First-principles data

gaseous Co(CO)2(NO)(PMe3), name: dicarbonyl(nitrosyl)(trimethylphosphine)cobalt by ωB97M-V without VV10//ωB97X-D3(BJ) (remark: not checked against measurements; spin-contaminated) → mean static electronic polarizability 20.9 Å³
an extra B atom in amorphous W50Si20N30, relaxed from the largest voids, mean over sites by r²SCAN (remark: not checked against measurements; a learned potential made the glass; the glass settled further at some sites) → solution energy (against bulk B) 0.09 eV
vacancy-compensated Ba-doped Hf₀.₅Zr₀.₅O₂ in the antipolar Pbca structure, 3.12% Ba on cation sites, 1.56% V_O on O sites, lattice-matched to the polar phase's (111) plane under -3% biaxial strain, own minimum-energy orientation, cation disorder from a single Zr₁₆Hf₁₅BaO₆₃ SQS by HSE06 on r2SCAN+rVV10 geometries (remark: not checked against measurements) → energy relative to the polar Pca21 film -32.8 meV per formula unit
wurtzite-phase ZnO(0001) film with top and bottom IrAl(110) electrodes shorted together, 8-cation-plane slab, IrAl in the CsCl structure epitaxially strained to the slab, atomically abrupt contacts, no domain walls by r2SCAN+rVV10 (remark: this method missed its lab check; the electrode is strained by up to 6.5%; an electrode reconstructed; a band edge is near the Fermi level in r2SCAN+rVV10, so carriers may spill into the film; includes any change in the interface's bonding) → change in the electron barrier on polarization switching (pointing away from the electrode minus toward it) -0.39 eV, effective screening length -0.020 Å
OH* on Al/Co-terminated CoAl(110) precovered with 13.2 O*/nm², slab cell with a surface area of 0.91 nm² by rev-vdW-DF2 (remark: the surface itself rearranges; the layer rearranges into a higher form than its reference, and a lower one may exist; an adsorbed state may be short-lived; may include a further rebuilding of the surface) → shortest bond from adsorbate O to surface Al 1.87 Å, O-H bond length within the adsorbate 0.97 Å
diamond-cubic Ge (space group Fd-3m), vacancy of Ge next to interstitial O, net spin 0 μB at charge 0 and 1 μB at charge -1 by DD-r2SCAN (remark: such values missed their lab check) → relaxation energy (charge 0, from the geometry of charge -1) 0.08 eV, Huang Rhys factor (charge 0, from the geometry of charge -1) 7.3, effective phonon energy (charge 0, along the 0/-1 configuration coordinate) 11 meV, relaxation energy (charge -1, from the geometry of charge 0) 0.09 eV, Huang Rhys factor (charge -1, from the geometry of charge 0) 7.9, effective phonon energy (charge -1, along the 0/-1 configuration coordinate) 12 meV
bimolecular oxidative-addition reaction between CoCl₂(g) and CH₃CH₂I(g) producing Co(C₂H₅)Cl₂I(g) by transition-state theory with Eckart tunneling on PBE0-D3(BJ)//ωB97X-D3(BJ) (remark: the same calculation in ωB97M-V missed its lab check on rates; needs a change of spin, so may be far slower; may be far slower at low pressure; backside and radical paths weren't searched) → log10 of the rate constant in cm³ molecule⁻¹ s⁻¹ (100 °C, quartet path, high-pressure limit) -23.4, log10 of the rate constant in cm³ molecule⁻¹ s⁻¹ (200 °C, quartet path, high-pressure limit) -21.2, log10 of the rate constant in cm³ molecule⁻¹ s⁻¹ (300 °C, quartet path, high-pressure limit) -19.7, log10 of the rate constant in cm³ molecule⁻¹ s⁻¹ (400 °C, quartet path, high-pressure limit) -18.7
bimolecular oxidative-addition reaction between Rh(CH₂CHCH₂)(CO)₂(g) and HBr(g) producing RhH(CH₂CHCH₂)Br(CO)₂(g) by ωB97X-D3(BJ) (remark: the path may end in a higher isomer of the product) → reaction entropy at 298 K and 1 bar -156.0 J/(mol K), zero-point contribution to the reaction enthalpy 13.0 kJ/mol